Simulation summary

When an In atom (bonded to 6 O; 3.03 Å from the defect) at interstitial H (charge +1; as a hydroxyl; nearest metals In at 2.6 Å, In at 2.7 Å, In at 2.7 Å, Ga at 2.9 Å and In at 3.0 Å) in non-crystalline In–Ga–Zn oxide with [In]:[Ga]:[Zn] = 10:1:1 is calculated with LAK on r2SCAN geometries (remark: such values missed their lab check, which had only other elements; a learned potential made the glass), the quadrupole coupling C_Q of ¹¹⁵In is 199 MHz. When an In atom (bonded to 5 O at 2.04 to 2.27 Å) in amorphous In-Zn-O with In:Zn = 5:1 (defect-free, quenched sample 1) is calculated with HSE06 on r2SCAN geometries (remark: such values missed their lab check, which had only other elements; a learned potential made the glass), the quadrupole coupling C_Q of ¹¹⁵In is 290 MHz. When an In atom (bonded to 5 O and 1 H; to 6 O without the defect; 2.19 Å from the defect) at an O vacancy holding one H (charge +1; as H on metal; the missing O was bonded to 2 In and 2 Zn; nearest metals In at 2.0 Å, Zn at 2.2 Å, In at 2.2 Å, Zn at 2.3 Å and Ga at 3.4 Å) in InGaZnO4 (amorphous, low density, 5.24 g/cm³) is calculated with DFT (r2SCAN) (remark: such values missed their lab check, which had only other elements; a learned potential made the glass; the sign means little, as η is near 1), the quadrupole coupling C_Q of ¹¹⁵In is 248 MHz and the field-gradient asymmetry η is 0.91. When an In atom (bonded to 5 O; to 6 O without the defect; 2.64 Å from the defect) at an O vacancy (charge +2; the missing O was bonded to 3 In; nearest metals In at 2.2 Å, In at 2.4 Å, In at 2.6 Å, In at 3.2 Å and Zn at 3.3 Å) in amorphous In-Zn-O with In:Zn = 2:1 is calculated with DFT (r2SCAN) (remark: such values missed their lab check, which had only other elements; a learned potential made the glass; the sign means little, as η is near 1), the quadrupole coupling C_Q of ¹¹⁵In is -197 MHz and the field-gradient asymmetry η is 0.92. We ran HSE06 on r2SCAN geometries on an In atom (bonded to 6 O; 3.67 Å from the defect) at an O vacancy holding one H (charge +1; as H on metal; the missing O was bonded to 1 In, 1 Ga and 1 Zn; nearest metals Ga at 1.7 Å, Zn at 2.1 Å, In at 2.1 Å, In at 3.6 Å and In at 3.8 Å) in amorphous In-Ga-Zn oxide (In:Ga:Zn = 2:1:1) (remark: such values missed their lab check, which had only other elements; a learned potential made the glass) and found that its quadrupole coupling C_Q of ¹¹⁵In is -117 MHz. We ran HSE06 on r2SCAN geometries on an In atom (bonded to 5 O; 3.90 Å from the defect) at an O vacancy (charge +2; the missing O was bonded to 3 In; nearest metals In at 2.5 Å, In at 2.9 Å, In at 3.2 Å, In at 3.6 Å and In at 3.8 Å) in amorphous form of In2O3 (remark: such values missed their lab check, which had only other elements; a learned potential made the glass; includes a lasting rearrangement of the glass) and found that its quadrupole coupling C_Q of ¹¹⁵In is -227 MHz. When an In atom (bonded to 4 O at 2.00 to 2.14 Å) in amorphous In-Ga-O with In:Ga = 1:1 (defect-free, quenched sample 4) is calculated with r2SCAN with semicore states (remark: such values missed their lab check, which had only other elements; a learned potential made the glass; the sign means little, as η is near 1), the quadrupole coupling C_Q of ¹¹⁵In is -351 MHz. When an In atom (bonded to 5 O; 2.77 Å from the defect) at interstitial H (charge +1; as a hydroxyl; nearest metals Zn at 2.4 Å, Ga at 2.4 Å, In at 2.4 Å, Ga at 2.8 Å and In at 2.8 Å) in non-crystalline In–Ga–Zn oxide with [In]:[Ga]:[Zn] = 1:2:1 is calculated with HSE06 on r2SCAN geometries (remark: such values missed their lab check, which had only other elements; a learned potential made the glass), the quadrupole coupling C_Q of ¹¹⁵In is -175 MHz. We ran LAK on r2SCAN geometries on an In atom (bonded to 6 O; 3.21 Å from the defect) at interstitial H (charge +1; as a hydroxyl; nearest metals In at 2.6 Å, In at 2.6 Å, Ga at 2.8 Å, In at 2.8 Å and In at 3.2 Å) in amorphous In-Ga-O with In:Ga = 3:1 (remark: such values missed their lab check, which had only other elements; a learned potential made the glass; includes a lasting rearrangement of the glass; the sign means little, as η is near 1) and found that its quadrupole coupling C_Q of ¹¹⁵In is 146 MHz. When an In atom (bonded to 5 O; to 6 O without the defect; 2.52 Å from the defect) at an O vacancy (charge 0; the missing O was bonded to 1 In, 1 Ga and 2 Zn; nearest metals Ga at 1.8 Å, Zn at 1.9 Å, Zn at 2.4 Å, In at 2.5 Å and In at 3.4 Å) in non-crystalline In–Ga–Zn oxide with [In]:[Ga]:[Zn] = 3:1:2 is calculated with LAK on r2SCAN geometries (remark: such values missed their lab check, which had only other elements; a learned potential made the glass), the quadrupole coupling C_Q of ¹¹⁵In is 330 MHz. We ran HSE06 on r2SCAN geometries on an In atom (bonded to 5 O; 3.37 Å from the defect) at interstitial H (charge -1; as H on metal; nearest metals Ga at 1.5 Å, Ga at 2.6 Å, Ga at 2.9 Å, In at 2.9 Å and In at 3.3 Å) in amorphous In-Ga-O with In:Ga = 2:1 (remark: such values missed their lab check, which had only other elements; a learned potential made the glass; usually not the lowest form at this charge; includes a lasting rearrangement of the glass; the sign means little, as η is near 1) and found that its quadrupole coupling C_Q of ¹¹⁵In is -146 MHz. When an In atom (with a share of the trapped electrons; neighbours O at 2.09, 2.19, 2.26 and 2.32 Å; nearest metal Ga at 2.65 Å; 1.73 Å from the defect) at an O vacancy (charge 0; the missing O was bonded to 1 In and 2 Ga; nearest metals Ga at 1.5 Å, In at 1.7 Å, Ga at 2.9 Å, In at 3.0 Å and Zn at 3.2 Å) in amorphous In-Ga-Zn oxide (In:Ga:Zn = 4:2:3) is calculated with LAK on r2SCAN geometries (remark: such values missed their lab check, which had only other elements; a learned potential made the glass), the quadrupole coupling C_Q of ¹¹⁵In is -356 MHz and the field-gradient asymmetry η is 0.04. When an In atom (bonded to 6 O; 2.70 Å from the defect) at interstitial H (charge -1; as a hydroxyl; nearest metals Ga at 2.7 Å, In at 2.7 Å, In at 2.8 Å, In at 2.9 Å and In at 3.1 Å) in non-crystalline In–Ga–Zn oxide with [In]:[Ga]:[Zn] = 2:2:1 is calculated with HSE06 on r2SCAN geometries (remark: such values missed their lab check, which had only other elements; a learned potential made the glass; metals trap two of the electrons, and in HSE06 such forms are almost never as stable as charge +1), the quadrupole coupling C_Q of ¹¹⁵In is 308 MHz. When an In atom (bonded to 5 O; 3.75 Å from the defect) at interstitial H (charge -1; as a hydroxyl; nearest metals In at 2.6 Å, In at 2.7 Å, In at 2.9 Å, In at 2.9 Å and Ga at 3.2 Å) in non-crystalline In–Ga–Zn oxide with [In]:[Ga]:[Zn] = 3:2:1 is calculated with LAK on r2SCAN geometries (remark: such values missed their lab check, which had only other elements; a learned potential made the glass; it may ionize in a larger cell; metals trap two of the electrons, and in HSE06 such forms are almost never as stable as charge +1), the quadrupole coupling C_Q of ¹¹⁵In is -341 MHz. When an In atom (bonded to 6 O; 3.83 Å from the defect) at an O vacancy holding one H (charge +1; as H on metal; the missing O was bonded to 2 In, 1 Ga and 1 Zn; nearest metals In at 2.1 Å, Ga at 2.1 Å, In at 2.2 Å, Zn at 2.4 Å and Zn at 3.4 Å) in non-crystalline In–Ga–Zn oxide with [In]:[Ga]:[Zn] = 4:1:1 is calculated with HSE06 on r2SCAN geometries (remark: such values missed their lab check, which had only other elements; a learned potential made the glass; the sign means little, as η is near 1), the quadrupole coupling C_Q of ¹¹⁵In is 225 MHz. When an In atom (with a share of the trapped electrons; neighbours O at 2.21, 2.22, 2.24, 2.40 and 2.46 Å; nearest metal Zn at 3.02 Å; 2.93 Å from the defect) at interstitial H (charge -1; as a hydroxyl; nearest metals In at 2.6 Å, Zn at 2.6 Å, In at 2.6 Å, Zn at 2.7 Å and In at 2.9 Å) in amorphous In-Zn-O with In:Zn = 1:1 is calculated with LAK on r2SCAN geometries (remark: such values missed their lab check, which had only other elements; a learned potential made the glass; it may ionize in a larger cell; metals trap two of the electrons, and in HSE06 such forms are almost never as stable as charge +1), the quadrupole coupling C_Q of ¹¹⁵In is 194 MHz and the field-gradient asymmetry η is 0.34.